Calculated properties

According to DFT-HSE06, N incorporated on the O sublattice adjacent to In incorporated on the Hf sublattice (NO–InHf) in m-hafnium oxide (charge +1, spin 1/2, on the O site with 3 Hf at a mean 2.08 Å, about C1 symmetry, nucleus: Hf with 7 O at 2.03 to 2.24 Å, 3.08 Å from the atom with the most spin) has a local spin population from Voronoi analysis of 0.010 electrons, a N_s↑ − N_s↓ in the atom's PAW sphere of 0.001 electrons, a p-orbital spin population in the atom's PAW sphere of 0.001 electrons and an atomic d spin population ρ_d (PAW sphere) of 0.007 electrons.

According to optB88-vdW//rev-vdW-DF2, chd adsorbed on Ir(111) precovered with 2.9 CH2CHCH2 per nm² (1.03 nm² cell, chd: 1,3-cyclohexadiene) (remark: the same calculation in rev-vdW-DF2 missed its lab check on clean surfaces; the layer rearranges into a higher form than its reference, and a lower one may exist) has an adsorption energy, with more negative values meaning stronger binding of -1.67 eV and an E_ads − E_ads(clean surface), positive if weaker of 0.71 eV.

At the transition-state theory on r2SCAN+rVV10 level, the etch step (*Ge)GeBr3 + HCl(g) → *GeH + GeBr3Cl(g) (HCl breaking the last Ge-Ge back bond) on (111)-oriented germanium in which every top surface atom carries one H atom (1.25 nm² cell) (remark: this method missed its lab check on barriers; a barrierless path may exist) shows a log10 reaction rate (s⁻¹ per free site, from gas, 1 Torr, 25 °C) of -31.0, a log10 reaction rate (s⁻¹ per free site, from gas, 1 Torr, 250 °C) of -16.4, a log10 reaction rate (s⁻¹ per free site, from gas, 1 Torr, 600 °C) of -8.5, a log10 k (k in s⁻¹, reaction from the adsorbed state, 25 °C) of -25.8 and a log10 k (k in s⁻¹, reaction from the adsorbed state, 250 °C) of -9.7.

According to RPBE//rev-vdW-DF2, the SiI adsorbate on a Si/Ti-terminated (131) slab of C54-type TiSi2 (bulk axes a < b < c) (remark: the same calculation in rev-vdW-DF2 missed its lab check; some starts fell apart, so it may be short-lived) has a formation energy E_f with respect to gaseous SiH4, HI and H2 of -1.73 eV.

At the r2SCAN+rVV10 level, layered hexagonal (held flat) AlN with Mg on 16.7% of the cation sites and Si on 16.7% of the cation sites (clamped to the wurtzite phase's (0001) plane at -1% biaxial strain, one quasi-random Al32Mg8Si8N48 cell) shows a Q_Bader(Al), mean of 2.52 e, a Q_Bader(Mg), mean of 1.70 e, a Q_Bader(Si), mean of 3.18 e and a Q_Bader(N), mean of -2.49 e.

At the DFT-PBEsol level, the band of the symmetric C-H stretch of CH3 bonded to N (6 modes per cell) at the reacting site after the step O-H* + HfCp(NMe2)3 → O-Hf(NMe2)3* + CpH on Q³ α-cristobalite SiO2(101) surface (4.9 SiOH nm⁻²) (1.6 nm² cell) (remark: such values missed their lab check in r2SCAN+rVV10; the product may have lower forms) shows an intensity-weighted ⟨ν̃_harm⟩ of 2874 cm^-1.

According to DD-PBE0 on HSE06 geometries, Ti incorporated on the Zr sublattice adjacent to N incorporated on the O sublattice (TiZr–NO) in monoclinic zirconia [P21/c, #14] (charge +2, spin 1/2, on the O site with 3 Zr at a mean 2.09 Å, about C1 symmetry, nucleus: O with 3 Zr at 2.05 to 2.14 Å, 2.83 Å from the atom with the most spin) has an a_iso(¹⁷O) of -4.93 MHz, an electron–nuclear dipolar coupling constant T for ¹⁷O (A∥ = A_iso + 2T) of -2.80 MHz, a ¹⁷O quadrupolar coupling constant C_Q of -0.80 MHz and a local spin population from Voronoi analysis of 0.015 electrons.

According to PBE0-D3(BJ)//ωB97X-D3(BJ), Ni(CH2CHCH2)2 + HI → Ni(CH2CHCH2)I + CH3CHCH2 (gas-phase protonolysis) (remark: the same calculation in ωB97M-V missed its lab check on activation energies) has an enthalpic barrier at 298 K from infinitely separated reactants along the singlet reaction path of -0.6 kJ mol⁻¹.

At the DFT-HSE06 level, a (V_O + 2H) defect near the interface of SiO2 on the polar surfaces of GaN (0.7 Å into the amorphous SiO2 from interface 1, the Ga face, (0001), of GaN against SiO2) (remark: one site in one model; the passivant doesn't stay bonded at the defect) shows a net magnetic moment (spin only) in charge state +3 of 1 μB and a highest Hirshfeld atomic spin density, on Ga, q = +3 of 0.50 μB.

At the DFT-HSE06 level, Pt on Al's site in α-Al2O3 [R-3c] (charge -2, spin 1/2, about C1 symmetry, nucleus: O with 3 Al at 1.79 to 1.88 Å and 1 Pt at 2.12 Å, 2.12 Å from the atom with the most spin) (remark: this charge is never the stable one) shows an oxygen-17 hyperfine interaction tensor eigenvalue closest to zero of -39.0 MHz, an oxygen-17 hyperfine interaction tensor eigenvalue with the middle absolute value of -39.1 MHz, a principal component of A(¹⁷O) with the largest absolute value of -83.4 MHz and a core-polarization contribution to the ¹⁷O isotropic hyperfine coupling constant of 11.3 MHz.

At the HSE06-D3(BJ)//r2SCAN+rVV10 level, the reaction Ni(Me2amd)* + F* → Ni vacancy + NiF(Me2amd)(g) (Me2amd = N,N'-dimethylacetamidinate) at a top Ni atom (originally bonded to 5 F) on NiF2(110) (1.20 nm² cell) (remark: not checked against measurements) shows an energy to desorb the etch product of 5.47 eV.

At the r2SCAN+rVV10//rev-vdW-DF2 level, CHNH on the Al/Ni-terminated (110) surface of NiAl at an initial Al(CH3) coverage of 5.3 nm⁻² (0.94 nm² cell) (remark: the same calculation in rev-vdW-DF2 missed its lab check on clean surfaces) shows a formation energy E_f with respect to gaseous CH4, NH3 and H2 of 1.58 eV and an E_ads − E_ads(clean surface), positive if weaker of 0.07 eV.

At the DFT-r2SCAN level, an In atom (bonded to 5 O; 3.79 Å from the defect) at an O vacancy holding one H (charge -1; as H on metal; the missing O was bonded to 4 In; nearest metals In at 1.7 Å, In at 1.8 Å, In at 2.2 Å, In at 2.4 Å and Zn at 3.2 Å) in amorphous In-Ga-Zn oxide (In:Ga:Zn = 5:1:3) (remark: not checked against measurements; a learned potential made the glass; it may ionize in a larger cell; metals trap two of the electrons, and in HSE06 such forms are almost never as stable as charge +1; without the cell's charged background, about 0.2 eV higher per unit of positive charge; with the core hole its sign may differ) shows a ΔE_B(In 1s, initial state) with respect to the pristine-film In average of -0.08 eV and an In 1s binding energy shift in the initial-state approximation, relative to the same atom without the defect of 0.03 eV.

At the LAK on r2SCAN geometries level, an O atom (bonded to 4 Zn; 3.42 Å from the defect) at an O vacancy holding two H (charge 0; as two H on metals; the missing O was bonded to 1 Ga and 3 Zn; nearest metals Ga at 1.8 Å, Zn at 2.0 Å, Zn at 2.7 Å, Zn at 2.8 Å and Zn at 3.1 Å) in amorphous gallium zinc oxide with an atomic Ga:Zn ratio of 1:5 (remark: such values missed their lab check; a learned potential made the glass) shows a ¹⁷O quadrupole coupling constant (C_Q) of -1.27 MHz.

According to PBEsol on HSE06 geometries, interstitial H (charge +1; 6.8 Å into the Si from the interface; nearest its centre are H at 0.0 Å, Si at 1.6 Å and Si at 1.6 Å) in a stack of pseudomorphic Si0.5Ge0.5/Si(001) (remark: atoms' shifts narrowly missed their lab check; one small model of the interface) has a mean initial-state Si 2p core-electron binding energy shift (ΔCEBE) induced by the defect on 2 atoms lying 1.6 Å from its centre of 0.88 eV, a mean initial-state Si 2p core-electron binding energy shift (ΔCEBE) induced by the defect on 2 atoms lying 3.0 Å from its centre of 0.32 eV, a mean initial-state Si 2p core-electron binding energy shift (ΔCEBE) induced by the defect on 4 atoms lying 3.1 Å from its centre of 0.32 eV and a mean initial-state Si 2p core-electron binding energy shift (ΔCEBE) induced by the defect on 8 atoms lying 4.0 Å from its centre of 0.26 eV.

According to transition-state theory with Eckart tunneling on r2SCAN-D4//ωB97X-D3(BJ), the gas-phase addition WOF4 + SiCl(CH3)3 → W(Si(CH3)3(O))ClF4 (remark: not checked against measurements; may be far slower at low pressure) has a log10 of the high-pressure-limit rate constant (cm³ molecule⁻¹ s⁻¹) at 100 °C of -26.1, a log10 of the high-pressure-limit rate constant (cm³ molecule⁻¹ s⁻¹) at 200 °C of -23.8, a log10 of the high-pressure-limit rate constant (cm³ molecule⁻¹ s⁻¹) at 300 °C of -22.3 and a log10 of the high-pressure-limit rate constant (cm³ molecule⁻¹ s⁻¹) at 400 °C of -21.2.

At the rev-vdW-DF2 level, N2* on Rh(100) shows a minimum bond length from adsorbed-species nitrogen to surface rhodium of 2.02 Å and an intra-adsorbate N–N bond length of 1.24 Å.

According to transition-state theory with Eckart tunneling on PW6B95-D3(BJ)//ωB97X-D3(BJ), the gas-phase reaction HfCpCl3 + cyclo[CH2SiH2CH2SiH2] → Hf(CH2SiH2CH2SiH2(cyclo[CHCHCHCHCH]))Cl3 (second reactant: a molecular model of a carbosilane ring of two Si; surface modeled: a low-k organosilicate) (remark: not checked against measurements; another of the model's groups binds in the highest saddle, which may lie too low) has a log10 of the high-pressure-limit rate constant (cm³ molecule⁻¹ s⁻¹) at 100 °C of -42.9, a log10 of the high-pressure-limit rate constant (cm³ molecule⁻¹ s⁻¹) at 200 °C of -37.3, a log10 of the high-pressure-limit rate constant (cm³ molecule⁻¹ s⁻¹) at 300 °C of -33.6 and a log10 of the high-pressure-limit rate constant (cm³ molecule⁻¹ s⁻¹) at 400 °C of -30.9.

At the DFT-r2SCAN level, an O atom (bonded to 2 In and 2 Zn; 3.84 Å from the defect) at an O vacancy with one H 2.5 Å away (charge -1; as H on metal; the missing O was bonded to 4 In; the metals nearest to the vacant site are In at 1.9 Å, In at 2.0 Å, In at 2.0 Å, In at 2.4 Å and In at 3.7 Å) in a-InGaZnO (In:Ga:Zn = 4:1:1) (remark: not checked against measurements; a learned potential made the glass; the structure isn't a minimum in HSE06; it may ionize in a larger cell; metals trap two of the electrons, and in HSE06 such forms are almost never as stable as charge +1; includes a lasting rearrangement of the glass; without the cell's charged background, about 0.2 eV higher per unit of positive charge; with the core hole its sign may differ) shows a ΔE_B(O 1s, initial state) with respect to the pristine-film O average of -0.01 eV and an O 1s binding energy shift in the initial-state approximation, relative to the same atom without the defect of -0.17 eV.

At the DFT-r2SCAN level, an extra Rh atom in organosilicate glass (SiCOH) with CH2 as a quarter of its bridges (Fermi level at mid-gap) (remark: not checked against measurements; the glass is a bond-switching model) shows a minimum-energy charge state q of 0.00 e.

At the HSE06 ΔSCF on r2SCAN+rVV10 geometries level, a C atom (bonded to 2 O, and to N of the surface) of intact adsorbed CO2 on bare β-Si3N4(0001) (coverage 0.67 per nm²) (remark: not checked against measurements; the surface is metastable, as it has a lower form; less sure, as electrons probably drifted into a level that the hole pulls down) shows a C 1s core-level shift with respect to C bound to 2 O atoms in gaseous CO2 of -1.96 eV.

According to harmonic transition-state theory on RPBE//rev-vdW-DF2, loss of one F atom from adsorbed SiF3N(CH3)2 to the surface, forming SiF2N(CH3)2* and F*, on Si-terminated Mo5Si3(110) has a log10(k_rev/s⁻¹) at 300 °C, per site at unit coverages of -0.1 and a log10 γ at 300 °C, γ = reaction probability per gas-surface collision of -20.6.

According to detailed balance with unit sticking on r2SCAN+rVV10//rev-vdW-DF2, Ni(iPr-dad)2 adsorbed on Ni/Si-terminated NiSi(010) (axes b < a < c) (iPr-dad: 1,4-diisopropyl-1,4-diazabutadiene) (remark: the same calculation in rev-vdW-DF2 missed its lab check on binding energies) has a log₁₀ of the desorption rate coefficient in s⁻¹ at 200 °C of -19.9, a log₁₀ of the desorption rate coefficient in s⁻¹ at 300 °C of -12.8 and a log₁₀ of the desorption rate coefficient in s⁻¹ at 400 °C of -7.8.

According to LDA on r2SCAN+rVV10 geometries, a free-standing (101) film of 6 cation layers cut from tetragonal (P42/nmc) ZrO2 (indexed on a 3.6 × 3.6 × 5.2 Å cell, with 2 H2O taken up on each face, doped with 1 La for Zr and 1 interstitial H per 45 Å² cell, dopants in the middle layers) (remark: not checked against measurements) has a dopant formation energy with H2O and hexagonal La2O3 as sources and monoclinic ZrO2 as sink of 0.109 eV per La.

According to r2SCAN + T-matrix and Boltzmann transport, H incorporated on the Sb sublattice (HSb) in aluminum antimonide [F-43m, #216] (neutral, H relaxed off the site, like an interstitial beside a vacancy) (remark: this method missed its lab check; rough, as it's largely extrapolated to long waves; rough, as an atom is too loosely held to be harmonic) has a phonon heat conductivity for 1 × 10²¹ defects per cubic centimeter at 300 K of 3.22 W/(m K).

At the HSE06 on r2SCAN geometries level, a Ga atom (bonded to 4 O; 3.66 Å from the defect) at interstitial H (charge -1; as a hydroxyl; nearest metals Zn at 2.4 Å, Ga at 2.4 Å, Zn at 2.4 Å, Zn at 2.6 Å and Ga at 3.2 Å) in amorphous gallium zinc oxide with an atomic Ga:Zn ratio of 1:1 (remark: such values missed their lab check; a learned potential made the glass; metals trap two of the electrons; includes a lasting rearrangement of the glass) shows a ⁷¹Ga C_Q of -5.6 MHz.

According to harmonic transition-state theory on optB88-vdW//rev-vdW-DF2, N(CH3)2* + SiBr2* formation from SiBr2N(CH3)2* on the (210) plane of HfSi with a terminating Si layer (unit cell edges b < c < a) (remark: the same calculation in rev-vdW-DF2 missed its lab check on barriers; the barrier may be far too high, as the path may not begin at the reactant's lowest pose) has a log10(k_rev/s⁻¹) at 300 °C, per site at unit coverages of -0.4.

At the r2SCAN+rVV10 level, SiH3(NMe2) adsorbed on GaAs(110), with one OH on each top Ga and one H on each top As (coverage 0.74 per nm², intact) (remark: the surface is metastable, as it has a lower form; a bond of the surface opens) shows a net QTAIM charge of the adsorbate of 0.22 e and a vacuum level shift ΔE_vac due to adsorption of -0.49 eV.

According to HSE06 ΔSCF on r2SCAN geometries, a Zn atom (neighbours O at 1.90, 1.96, 2.03 and 2.06 Å; nearest metal Ga at 2.75 Å; 2.36 Å from the defect) at interstitial H (charge +1; as a hydroxyl; nearest metals Zn at 2.4 Å, Zn at 2.4 Å, Zn at 2.6 Å, Ga at 2.8 Å and Zn at 2.8 Å) in a-InGaZnO (In:Ga:Zn = 1:3:6) (remark: not checked against measurements; a learned potential made the glass; includes a lasting rearrangement of the glass; without the cell's charged background, about 0.2 eV higher per unit of positive charge) has a ΔBE(Zn 2p) relative to the Zn mean in the defect-free film of 0.30 eV.

At the DFT-PBEsol level, rutile TiO2 with 1 La for Ti and 1 Cl for O in 16 formula units (lowest arrangement found, stress-free, space group Cm, the ideal rutile cell's axes a ≤ b, single domain at 0 K and fixed strain) (remark: the same calculation in r2SCAN+rVV10 missed its lab check; the rutile cell can't hold a distortion that may lower it; a very soft mode makes the permittivity uncertain along one axis; functionals disagree on whether it's polar; the cell is polar, so this may be a frozen ferroelectric's response; its symmetry isn't settled; undoped rutile TiO2 comes out much too soft) shows a lower bound on the mean static permittivity of 120, a lower bound on the static permittivity along a of 130, a lower bound on the static permittivity along b of 130 and a static relative permittivity along the c axis of 99.0.

At the rev-vdW-DF2 level, an ordered monolayer of the thiol C10H5F17S (R-SH → RS* + H*, R = 1H,1H,2H,2H-perfluorodecyl, H* on a surface anion) on pristine (0001) surface of hexagonal La2O3 (remark: not checked against measurements; a small difference, which magnifies errors; at one density or more, includes a rearrangement of the surface) shows a differential reaction energy per molecule from 2.49 to 2.99 molecules/nm² (negative = favorable) of -1.3 eV and a differential reaction energy per molecule from 2.99 to 3.74 molecules/nm² (negative = favorable) of -2.8 eV.

According to PBEsol on r2SCAN+rVV10 geometries, an orthorhombic (Pca2_1) ZrO2(111) ferroelectric capacitor with Ru(0001) electrodes at zero bias (6 cation planes thick, hcp Ru strained to fit the film, abrupt single-domain model, polarization counted from cubic fluorite, with 1 O added for each outermost cation at its top interface, polarized toward the top interface) (remark: not checked against measurements) has a change in electron barrier height at the top interface relative to the stoichiometric interface of 0.24 eV.